Zn2SSe (space group No. 8), neutral Se_i, 24-atom cell, μi = μi(pure element) by PBEsol -> defect formation energy 2.67 eV
HfTaV2S8 (space group P2/m), sheet, 1 layer by r²SCAN+D3(BJ) -> work function 5.88 eV
NiAs-type SnPt, Zn_Sn, 1 out of 24 by vdW-DF2 -> energy of substitution 0.03 eV
NbSe2Br2 (space group No. 12), Te_Se (site 1 of 2), 1 out of 20 by vdW-DF-cx (remark: doubtful: it includes the strain energy of another functional's geometry) -> energy of substitution 0.51 eV
HfCu2Rb2Te4 (space group No. 12), (110) face, film thickness 11.9 Å by HSEsol -> E_vac − E_CBM 3.46 eV
YScN2 (space group C2/m) by DD-PBE0 -> calculated largest gap near EF 0.717 eV, calculated energy gap between occupied and unoccupied states 0.717 eV
AgInSn (space group F-43m) by TPSS (remark: doubtful) -> density of states N(E) averaged over approximately EF ± 0.4 eV 0.352 states/eV per atom
AlAu (space group No. 187), In_Al, x_In = 5.56% by MS-B86bl -> density of states N(E) averaged over approximately EF ± 0.4 eV 0.297 states/eV per atom
fergusonite gadolinium tantalate (space group No. 15), Au_Ta, 1 out of 4 by HSE06 -> calculated energy gap between occupied and unoccupied states 2.897 eV, total magnetic moment per cell 28 μB, maximum local spin moment 6.929 μB
silver selenate (space group No. 70), Li_Ag, 1 out of 8 by r²SCAN+D3(BJ)+SOC -> energy of substitution -3.36 eV
LaUW2B8 (space group Amm2) by r2SCAN (remark: doubtful) -> volume 11.1 Å³ per atom
Mo13Nb3 (space group No. 221), neutral V_Mo (site 4 of 4), 32 atoms/cell by r2SCAN (remark: doubtful) -> density of states N(E) averaged over approximately EF ± 0.4 eV 0.595 states/eV per atom
Cr3Rh7 (space group C2/m), (110) surface, 14.4 Å film by r2SCAN (remark: not the ground state; doubtful) -> calculated band gap 0.00 eV
fluorite-type neptunium dihydride by HSE06 (remark: not the ground state; doubtful: the cells may be in different spin or electronic states, so their differences needn't come from the stated change) -> net magnetic moment μ 1.14 Bohr magnetons per atom
CoTeO3 (space group Pnma), (001) surface, 7.9 Å film by r2SCAN (remark: not the ground state) -> E_vac − E_CBM 3.93 eV
GaCu6Au (space group No. 187), neutral V_Cu (site 2 of 2), 24-atom cell, μi = μi(pure element) by SCAN (remark: doubtful: it includes the strain energy of another functional's geometry) -> defect formation energy 0.90 eV